Q: What does r2SCAN+rVV10 give for the reaction O-H* + MgCp2 → O-Mg(C5H5)* + CpH (first ligand exchange) on hydroxylated monoclinic HfO2(001), with 7.6 bridging OH per nm² (1.06 nm² cell)?
A: The QTAIM (Bader) charge of the reacting Mg atom at the transition state is 1.74 e.